rock-salt SnP, under uniaxial strain of +1.5% in the [001] direction
functional: PBE+D3(BJ)
density of states N(E) averaged over approximately EF ± 0.2 eV: 0.319 states/eV per atom
mean carrier speed at the Fermi energy: 13.85 10⁵ m/s
strain energy per atom: 2.428 meV per atom
uniaxial stress σ (positive in tension): 2.353 GPa